Computed values

Within CCSD(T)//ωB97X-D3(BJ), the gas-phase dissociative ionization e⁻ + SnH3(SMe) → SnH3 + SMe⁺ + 2 e⁻ (remark: not checked against measurements) is found to have a 0 K thermochemical threshold energy of 12.13 eV.
the process SFCl(g) + e⁻ → SCl(g) + F⁺(g) + 2e⁻ was studied in ωB97M-V//ωB97X-D3(BJ) (remark: not checked against measurements), where its 0 K thermochemical threshold energy equals 21.02 eV.
ion-pair production in the gas phase (e + MoCl5(SH) → SH⁺ + MoCl5⁻ + e) was studied in ωB97M-V//ωB97X-D3(BJ) (remark: not checked against measurements; far from the other functionals), where its 0 K thermochemical threshold energy equals 6.44 eV.
Within ωB97M-V//ωB97X-D3(BJ), the gas-phase dissociative ionization e⁻ + IrCp(CO)(CNMe) → Ir(CO)(CNMe) + Cp⁺ + 2 e⁻ (CNMe: methyl isocyanide) (remark: not checked against measurements) is found to have a 0 K thermochemical threshold energy of 12.07 eV.
Within r²SCAN-D4//ωB97X-D3(BJ), the gas-phase dissociative ionization e⁻ + YH(OMe)2 → YH(OMe)⁺ + OCH3 + 2 e⁻ (remark: not checked against measurements) is found to have a 0 K thermochemical threshold energy of 10.40 eV.
Within PBE0-D3(BJ)//ωB97X-D3(BJ), the gas-phase ion-pair formation e⁻ + Mo(NtBu)H → Mo(NtBu)⁺ + H⁻ + e⁻ (remark: not checked against measurements) is found to have a 0 K thermochemical threshold energy of 8.25 eV.
Within PBE0-D3(BJ)//ωB97X-D3(BJ), the gas-phase dissociative ionization e⁻ + IrOF2 → IrOF⁺ + F + 2 e⁻ (remark: not checked against measurements) is found to have a 0 K thermochemical threshold energy of 13.89 eV.
Within B2GP-PLYP-D3(BJ)//ωB97X-D3(BJ), electron-attachment-induced Si2H5 loss from gas-phase Si2H5(NiPr2) giving NiPr2⁻ (parent molecule: (diisopropylamino)disilane) (remark: not checked against measurements) is found to have a 0 K thermochemical threshold energy of 2.88 eV.
Within CCSD(T)//ωB97X-D3(BJ), the gas-phase dissociative ionization e⁻ + PtBr → Pt⁺ + Br + 2 e⁻ (remark: not checked against measurements; includes a large, rough spin-orbit shift) is found to have a 0 K thermochemical threshold energy of 11.70 eV.
the gas-phase dissociative ionization e⁻ + WCl5(NCMe) → WCl5 + MeCN⁺ + 2 e⁻ (NCMe: acetonitrile) was studied in r²SCAN-D4//ωB97X-D3(BJ) (remark: not checked against measurements), where its 0 K thermochemical threshold energy equals 12.53 eV.
the gas-phase ion-pair formation e⁻ + Si(nPr)Cl → SiCl⁻ + nPr⁺ (rearranged) + e⁻ was studied in PBE0-D3(BJ)//ωB97X-D3(BJ) (remark: not checked against measurements), where its 0 K thermochemical threshold energy equals 8.76 eV.
electron-attachment-induced SH loss from gas-phase SiH(SH) giving SiH⁻ was studied in ωB97M-V//ωB97X-D3(BJ) (remark: not checked against measurements), where its 0 K thermochemical threshold energy equals 2.74 eV.
Within r²SCAN-D4//ωB97X-D3(BJ), the process SeOF2(g) + e⁻ → SeOF(g) + F⁺(g) + 2e⁻ (remark: not checked against measurements) is found to have a 0 K thermochemical threshold energy of 21.24 eV.
Within r²SCAN-D4//ωB97X-D3(BJ), gas-phase PH3⁺ formation via e⁻ + BH3(PH3) → BH3 + PH3⁺ + 2e⁻ (remark: not checked against measurements) is found to have a 0 K thermochemical threshold energy of 10.80 eV.
H-atom loss on electron ionization of gaseous CHBr2 (products: CBr2⁺ + H + 2 e⁻) was studied in B2GP-PLYP-D3(BJ)//ωB97X-D3(BJ) (remark: not checked against measurements), where its 0 K thermochemical threshold energy equals 12.39 eV.
Within ωB97M-V//ωB97X-D3(BJ), the dissociative attachment process e + RuOBr → O + RuBr⁻ in the gas phase (remark: not checked against measurements; a ground state's spin is unsure) is found to have a 0 K thermochemical threshold energy of 3.04 eV.